First-principles data

| Formula | Space group | Case | Theory | Remark | Result |
|---|---|---|---|---|---|
| baddeleyite-type HfO2 | - | Tc-on-Hf substitution, charge -1, spin 1, about C1 symmetry | r2SCAN on HSE06 geometries | - | combined contribution of all hafnium atoms to the net spin magnetisation 0.02 electrons; combined contribution of all oxygen atoms to the net spin magnetisation 0.31 electrons; combined contribution of all technetium atoms to the net spin magnetisation 1.67 electrons |
| ordered Hf0.5Zr0.5O2 | Pc, monoclinic | Sr-on-Hf substitution, polar orthorhombic phase, Hf and Zr in alternate (001) planes, charge -1, spin 1/2, about C1 symmetry | PBEsol on HSE06 geometries | this charge is never the stable one | combined contribution of all hafnium atoms to the net spin magnetisation -0.01 electrons; combined contribution of all oxygen atoms to the net spin magnetisation 0.99 electrons; combined contribution of all strontium atoms to the net spin magnetisation 0.02 electrons; combined contribution of all zirconium atoms to the net spin magnetisation 0.00 electrons |